Simulation summary

We ran optPBE-vdW on Ag5Cu [P-3m1] and found that its cell volume per atom is 17.1 Å³/atom. When Ag3PSe4 [P-43m] is calculated with PET-OMAD-S (machine-learned potential), the cell volume per atom is 24.3 Å³/atom. We ran HSE06+D3 on CBiO3 [R-3m] and found that its cell volume per atom is 13.8 Å³/atom. When Hf2NbPt [Fm-3m] is calculated with r²SCAN, the cell volume per atom is 18.3 Å³/atom. When rhombohedral intermetallic LiMg$_3$Zn$_6$Al$_2$ [R3m] is calculated with GGA-PBEsol, the cell volume per atom is 16.3 Å³/atom. We ran DFT-LDA on orthorhombic Na$_3$KC$_4$N$_4$ [Fmm2] and found that its cell volume per atom is 15.7 Å³/atom. When ZnHfO3 [R-3] is calculated with SevenNet-l3i5 (machine-learned potential), the cell volume per atom is 11.9 Å³/atom. We ran PET-OMAD-S (machine-learned potential) on rhombohedral magnesium cadmium oxide (MgCdO$_2$) [R$\bar{3}$m] and found that its cell volume per atom is 11.2 Å³/atom. We ran DFT-LDA on trigonal indium bismuth selenide (In$_2$Bi$_2$Se$_5$) [P$\bar{3}$m1] (-1.5% equibiaxial strain in (0001)) and found that its cell volume per atom is 25.4 Å³/atom. We ran GGA-PBEsol on monoclinic In$_2$BNP$_2$ [Cm] (under uniaxial strain of -1.5% in the [001] direction) and found that its cell volume per atom is 16.8 Å³/atom. We ran r2SCAN+SOC on orthorhombic Ge$_2$Sn$_2$Si$_3$C [Amm2] and found that its cell volume per atom is 21.5 Å³/atom. When trigonal PtSn$_2$S$_3$Se$_3$ [P3m1] (under uniaxial strain of -2.4% in the [0001] direction) is calculated with rVV10, the cell volume per atom is 23.2 Å³/atom.